First-principles data

| compound | case | theory | perpendicular height of hydrogen measured from the outermost atoms of the clean surface [Å] | minimum H–Pd interatomic distance [Å] | distance between H and its nearest H neighbour in the adsorbed layer [Å] | partial charge on H from Bader analysis [e] |
|---|---|---|---|---|---|---|
| the transition state for diffusion of H into the Pd(111) surface | the most weakly bound atom of an adsorbed layer of 15.1 H atoms/nm² (9 per cell), with the others left on the surface, between its most stable site up to 2.15 Å deep and that 2.15 to 4.3 Å deep | rev-vdW-DF2 | -2.16 | 1.69 | 3.11 | -0.02 |